First-principles data

[r2SCAN and r2SCAN+rVV10] triclinic ScPSe3S (#2): highest infrared-active longitudinal optical mode frequency = 535 1/cm
[r2SCAN+U and HSE06] triclinic SrCaCrP2O8 (#2): highest infrared-active longitudinal optical mode frequency = 1181 1/cm
[r2SCAN and r2SCAN+rVV10] cubic rubidium hexachloroplatinate(IV) (#225): highest infrared-active longitudinal optical mode frequency = 340 1/cm
[r2SCAN] monoclinic SnRhTe (#14): highest infrared-active longitudinal optical mode frequency = 236 1/cm
[r2SCAN] orthorhombic Zn2SrO3 (#71): highest infrared-active longitudinal optical mode frequency = 647 1/cm
[r2SCAN and HSE06] tetragonal nickel(II) dicyanamide (#136): highest infrared-active longitudinal optical mode frequency = 2353 1/cm
[r2SCAN] rhombohedral Ba7PdB6O18 (#148): highest infrared-active longitudinal optical mode frequency = 1334 1/cm
[r2SCAN and r2SCAN+rVV10] orthorhombic AlBS3 (#36): highest infrared-active longitudinal optical mode frequency = 787 1/cm
[r2SCAN+U and HSE06] rhombohedral SnIn2CoO6 (#146): highest infrared-active longitudinal optical mode frequency = 651 1/cm
[r2SCAN and r2SCAN+rVV10] triclinic BiMg3Sb (#2): highest infrared-active longitudinal optical mode frequency = 289 1/cm
[r2SCAN] Ge(SO4)2 (R3): highest infrared-active longitudinal optical mode frequency = 1410 1/cm
[r2SCAN+rVV10 and PBEsol] monoclinic Gd6Cs2N2Te7 (#12): highest infrared-active longitudinal optical mode frequency = 556 1/cm
[r2SCAN and r2SCAN+rVV10] tetragonal SnBeCu2Te4 (#82): highest infrared-active longitudinal optical mode frequency = 437 1/cm
[r2SCAN] SrSnO3 (R-3): highest infrared-active longitudinal optical mode frequency = 624 1/cm
[r2SCAN] ZrMo2O8 (Pmn21): highest infrared-active longitudinal optical mode frequency = 1017 1/cm
[r2SCAN] Sc2GeO5 (C2/c): highest infrared-active longitudinal optical mode frequency = 871 1/cm
[r2SCAN+U and HSE06] trigonal LaCrP2O8 (#147): highest infrared-active longitudinal optical mode frequency = 1169 1/cm
[r2SCAN and r2SCAN+rVV10] rhombohedral ScCuTe2 (#160): highest infrared-active longitudinal optical mode frequency = 277 1/cm
[r2SCAN+U and HSE06] rhombohedral V3CrZn2O8 (#148): highest infrared-active longitudinal optical mode frequency = 712 1/cm
[r2SCAN] Zn2GeSiN4 (I-42m): highest infrared-active longitudinal optical mode frequency = 882 1/cm
[r2SCAN and r2SCAN+rVV10] cubic LaSr3P3 (#198): highest infrared-active longitudinal optical mode frequency = 297 1/cm
[r2SCAN+U and HSE06] tetragonal MoNbMnO6 (#102): highest infrared-active longitudinal optical mode frequency = 825 1/cm
[r2SCAN] orthorhombic Al3LaCaO7 (#35): highest infrared-active longitudinal optical mode frequency = 947 1/cm
[r2SCAN+U+rVV10 and HSE06] monoclinic K2Co(CO3)2·4H2O (#14): highest infrared-active longitudinal optical mode frequency = 3411 1/cm
[r2SCAN and r2SCAN+rVV10] orthorhombic AgLaBaSeS2 (#63): highest infrared-active longitudinal optical mode frequency = 263 1/cm
[r2SCAN] monoclinic ZrCu2TeSeS (#12): highest infrared-active longitudinal optical mode frequency = 327 1/cm
[r2SCAN] hexagonal WRh2Ba3O9 (#194): highest infrared-active longitudinal optical mode frequency = 754 1/cm
[r2SCAN] monoclinic CrBiO4F (#12): highest infrared-active longitudinal optical mode frequency = 1043 1/cm
[r2SCAN] Y2Ti4O11 (C2/c): highest infrared-active longitudinal optical mode frequency = 851 1/cm
[r2SCAN] CdZnO2 (P-4m2): highest infrared-active longitudinal optical mode frequency = 500 1/cm
[r2SCAN+U and HSE06] ZnVMoO4 (C2/c): highest infrared-active longitudinal optical mode frequency = 677 1/cm
[r2SCAN+U and HSE06] triclinic VBaF6 (#2): highest infrared-active longitudinal optical mode frequency = 716 1/cm